DFT results

| Crystal | Symmetry | Case | Method | Remark | Result |
|---|---|---|---|---|---|
| niobium tungsten titanium silicide (Nb₂WTiSi₄) | Pmm2 | - | DFT-HSE06 | - | density of states N(E) averaged over approximately EF ± 0.4 eV 0.362 states/eV per atom |
| lithium uranium oxide (Li₄UO₅) | I4/m | - | DFT-HSE06 | - | calculated min. direct gap 4.201 eV |
| Ba3Cu4Sb4 | C2/m | - | DFT-HSE06 | doubtful: it includes the strain energy of another functional's geometry | formation energy per atom -0.72 eV/atom |
| Zr2Pd3NiAl2 | P3m1 | (11-20) surface, 8.4 Å film | DFT-HSE06 | doubtful: it includes the strain energy of another functional's geometry | surface energy γ 1.86 J m⁻² |
| Au3SnSb2 | I4/mmm | Bi substituting for Sn, 1 in 5 | DFT-HSE06 | doubtful: it includes the strain energy of another functional's geometry | substitutional energy 0.16 eV |
| Ba₄N₂HBr | R3̄m | - | DFT-HSE06 | - | calculated largest spacing between adjacent energy levels near the Fermi level 2.000 eV; calculated electronic gap between occupied and empty levels 2.000 eV |
| niobium titanium carbide (NbTi₅C₆) | P3̄m1 | point defect V(C) (q = 0) (site 1 of 3), 48-atom cell, from the pure elements | MACE-MPA-0 (machine-learned potential) | - | energy of formation 0.75 eV |
| Sn₂Si₆C₅Ge₃ | Pm | point defect V(Si) (q = 0) (site 6 of 6), 32-atom cell, from the pure elements | DFT (LDA) | doubtful: it includes the strain energy of another functional's geometry | energy of formation 0.98 eV |
| PtCu2Al | C2/m | (010) surface, 6.9 Å film | DFT-HSE06 | doubtful | density of states N(E) averaged over approximately EF ± 0.2 eV 0.278 states/eV per atom |
| Sr2NbO4 | I4/mmm | In substituting for Nb, 1 in 5 | AM05 | - | density of states N(E) averaged over approximately EF ± 0.4 eV 0.267 states/eV per atom |
| cesium lead indium chloride (CsPbInCl₆) | P312 | point defect Au(Pb), 1 in 6 | DFT-HSE06 | doubtful: it includes the strain energy of another functional's geometry | substitutional energy 3.27 eV |
| magnesium nickel silicide (Mg₂NiSi) | P6₃/mmc | (101̄0) facet, 10.6 Å film | HSE12s | - | calculated band gap 0.00 eV |
| intermetallic VIrRh₂ | P4/mmm | point defect v(V) (q = 0), 32-atom cell | DFT-PBEsol | - | density of states N(E) averaged over approximately EF ± 0.4 eV 0.803 states/eV per atom |
| barium iron silicide (BaFeSi₃) | I4mm | (100) facet, 6.4 Å film | PBEsol+DMFT | - | maximum dynamically screened moment of a d shell in the paramagnetic state 1.622 μB; largest instantaneous d-shell magnetic moment 2.193 μB; m*/m_band 2.394 |
| intermetallic TaNb₂ | I4/mmm | (001) facet, 19.7 Å film | r2SCAN+SOC | - | work function φ 3.62 eV |
| MnCr2SnO6 | R3 | Fe substituting for Mn, 1 in 4 | DFT-r2SCAN | - | unit-cell edge length a 5.162 Å; lattice constant c 13.82 Å; mean dopant-site bond length (CN = 6) 2.136 Å; ΔV_atom/V_atom -0.273 % |